(100)-oriented β-ZrF4 surface, reaction Zr* + 4 F* + 2 Htfac(g) → Zr vacancy + ZrF2(tfac)2(g) + 2 HF(g) (tfac = trifluoroacetylacetonate) at a top Zr atom (originally bonded to 6 F), 1.54 nm^2 surface supercell
functional: HSE06-D3(BJ)//r2SCAN+rVV10
remark: r2SCAN+rVV10 missed its lab check on which materials etch
overall reaction energy, normalized per atom removed: 2.73 eV

(001) facet of SnF4, reaction Sn* + 4 F* + 3 CH3OH(g) → Sn vacancy + SnF(OCH3)3(g) + 3 HF(g) at a top Sn atom (originally bonded to 6 F), 1.65 nm^2 surface supercell
functional: HSE06-D3(BJ)//r2SCAN+rVV10
remark: r2SCAN+rVV10 missed its lab check on which materials etch
overall reaction energy, normalized per atom removed: 4.80 eV

six-coordinate site of α-AlF3(01-12), reaction Al* + 3 F* + DME(g) → Al vacancy + AlF3(DME)(g) (DME = 1,2-dimethoxyethane) at a top Al atom (originally bonded to 6 F), 1.92 nm^2 surface supercell
functional: ωB97M-V//r2SCAN+rVV10
remark: not checked against measurements
overall reaction energy, normalized per atom removed: 3.81 eV